First-principles data

* SrAgAl3Ga3 (space group P4mm), -1.5% biaxial strain in the (100) plane: vdW-DF2 calculated E_g 0.00 eV
* CsRbWO4 (space group I-4), on the lattice of CsRbOsO4: DFT-PBEsol calculated E_g 4.49 eV
* CdHg3Mg4S2Se6 (space group Cm), +1% uniaxial strain along [010]: DFT-HSE06 calculated E_g 1.17 eV
* tetragonal Zn2SnSiAs4 (space group I-42m): DFT-HSE06 calculated E_g 0.77 eV
* orthorhombic BaSrAl4S8 (space group C222), (100) biaxial strain, ε = -2%: SG4 calculated E_g 3.72 eV
* rhombohedral Hf3Zr2C4N (space group R3m), fixed Hf3V2C4N cell: DFT-PBEsol calculated E_g 0.00 eV
* trigonal MgCd2Zn3S6 (space group P3m1), P3m1 chemical order, 29% hetero-pairs: DFT-r2SCAN calculated E_g 1.90 eV
* trigonal Na2AgF3 (space group P-3m1): DFT (LDA) calculated E_g 1.61 eV
* MgBi2O4 (space group C2/m): r2SCAN0+SOC calculated E_g 3.86 eV
* triclinic C17H15NO4 (space group P1), at 6 gigapascals: HSE06+D3 calculated E_g 3.09 eV
* C6H7N3O3 (space group P21/c), +1.6% biaxial strain in the (001) plane: RS-DDH calculated E_g 5.85 eV
* trigonal Ta2Mo2S7Te (space group P3m1), +1% uniaxial strain parallel to [1-100]: r2SCAN+D3(BJ) calculated E_g 0.00 eV
* trigonal In4NAs3 (space group P3m1), +1% uniaxial strain parallel to [0001]: DFT-HSE06 calculated E_g 0.00 eV
* monoclinic Mg2CdZnTe4 (space group Cm), uniaxial [001] strain of -1.5%, laterally clamped: HLE17 calculated E_g 2.16 eV
* cubic triiron silicide (space group Fm-3m), -1.5% uniaxial strain parallel to [111]: DFT-HSE06 calculated E_g 0.00 eV; vs measured: unstrained Fe3Si (Fm-3m): band gap 0 eV (metallic, no gap)
* monoclinic SnTaSe4 (space group C2/m): r2SCAN+rVV10 calculated E_g 0.00 eV
* chalcopyrite copper gallium sulfide, (110) biaxial strain, ε = -1.2%: B1WC calculated E_g 2.07 eV; vs measured: unstrained CuGaS2 (chalcopyrite, I-42d): band gap 2.5 eV (298 K, direct)
* trigonal InAl5As4P2 (space group P3m1): WC calculated E_g 1.41 eV
* orthorhombic Ni2CoAl5 (space group Imm2): DFT-PBEsol calculated E_g 0.00 eV
* W2SnSe4Te2 (space group P3m1): DFT-HSE06 calculated E_g 0.00 eV
* hexagonal ScV2 (space group P6/mmm): GW (G₀W₀@PBEsol) calculated E_g 0.00 eV
* tetragonal CrCoPt6 (space group P4mm), +2% (001) biaxial strain, out-of-plane dimension fixed: r2SCAN+rVV10 calculated E_g 0.00 eV
* rhombohedral LiLaTe2 (space group R-3m): DFT-HSE06 calculated E_g 1.61 eV
* Ti4Rh4Bi3As (space group P-43m): SOGGA calculated E_g 0.74 eV